DFT results

Formula	Case	Method	Remark	Ground-state QTAIM charge of Mo [e]	Atoms-in-molecules (AIM) charge on Mo with the core vacancy present and its charge counted [e]
clean Mo(110)	surface Mo atom (bonded to H and 10 Mo, and to C of the adsorbate; 0.2 Å above the adsorbate-free surface's top heavy atom) beside intact adsorbed InMe3, 0.89 nm⁻² coverage	r2SCAN on r2SCAN+rVV10 geometries	partly dissociated, with a bond stretched by over 18%; at best metastable, as a reacted form is lower	0.29	-0.17